r²SCAN run on ZnSc₄N₂S [P6̄m2] finished: interband ε2 averaged over 800–2500 nm = 24
r²SCAN+U run on Sr₆AlMo₃O₁₄ [C2] finished: m*h (∥ [101̄]) = 1.9 m_e, m*h (∥ [101]) = 6.5 m_e
r²SCAN+rVV10 run on Na6CaI8 [Fm-3m] finished: electron effective mass mn* (density of states) = 0.29 m_e, Nc at 300 K = 3.9e+18 cm^-3, energy difference between the first and second conduction bands = 0.31 eV, mh* = 1.8 m_e, hole density-of-states effective mass = 4.7 m_e, effective density of states in the valence band at 300 K = 2.5e+20 cm^-3
r²SCAN run on Mg4WRh5 [P4/mmm] finished: perceptual lightness L* = 79, CIELAB a* (+ red, − green) = 0.00, b* value = 4, colour coordinate C* (CIELAB) = 4
r²SCAN+U run on CuNi₂GeO₆ [R3] finished: incompressibility = 209 GPa
r²SCAN run on Ag₂CdF₄ [Cmmm] finished: minimum cadmium–fluorine bond distance d_min = 2.22 Å, minimum silver–fluorine bond distance d_min = 2.47 Å
r²SCAN run on KNa2ZnF6 [P21/c] finished: free-carrier plasma frequency = 0.24 eV, r.m.s. Fermi speed = 0.33 ×10⁵ m/s, ρ0λ product = 302 ×10⁻¹⁶ Ω m², ħω_p,min = 0.21 eV, largest principal plasma frequency = 0.27 eV, product of resistivity and electron mean free path along the most favourable axis = 270 ×10⁻¹⁶ Ω m²
r²SCAN run on Ba₃Sr₃Ge₄ [Amm2] finished: ΔHf = -0.60 eV/atom
r²SCAN run on MnRh₃Ga₄ [P4/mmm] finished: Mn 3d projected DOS at the Fermi level (states/eV per Mn atom) = 0.43, Rh 4d projected DOS at the Fermi level (states/eV per Rh atom) = 0.28, Ga 4s projected DOS at the Fermi level (states/eV per Ga atom) = 0.046, Ga 4p projected DOS at the Fermi level (states/eV per Ga atom) = 0.13
r²SCAN run on SrCu4Al6 [P-6m2] finished: electric field gradient Vzz at Sr = -3.45 ×10²¹ V/m², EFG asymmetry (Sr) = 0.00, Sr quadrupolar coupling magnitude = 25.5 MHz, highest zero-field quadrupole resonance frequency of the Sr nuclei = 4.25 MHz
r²SCAN run on CoRu₂Al₃ [P4/mmm] finished: ε2^inter(3 eV) = 9.9, ε2^inter(5 eV) = 5.7
r²SCAN+rVV10 run on Ba₃GeTe₄ [Pmn2₁] finished: ⟨q_Bader⟩(Ba) = 1.41 e, ⟨q_Bader⟩(Ge) = 0.48 e, ⟨q_Bader⟩(Te) = -1.18 e
HSE run on SrPdTe [P6̄m2] finished: calculated band gap with SOC = 0.00 eV
r²SCAN run on AgMg₃S₄ [Pm3̄m] finished: electric field gradient Vzz at Ag = 0.00 ×10²¹ V/m², electric field gradient Vzz at Mg = -0.05 ×10²¹ V/m², EFG asymmetry (Mg) = 0.00, Mg quadrupolar coupling magnitude = 0.234 MHz, highest zero-field quadrupole resonance frequency of the Mg nuclei = 0.070 MHz
r²SCAN run on Nb₂NiRh₂ [C2/m] finished: ε2^inter(0.5 eV) = 105, ε2^inter(0.75 eV) = 75, ε2^inter(1 eV) = 51, ε2^inter(1.25 eV) = 43, ε2^inter(1.5 eV) = 40, ε2^inter(2 eV) = 31
r²SCAN run on Zr2CSb [R-3m] finished: ΔHf = -0.83 eV/atom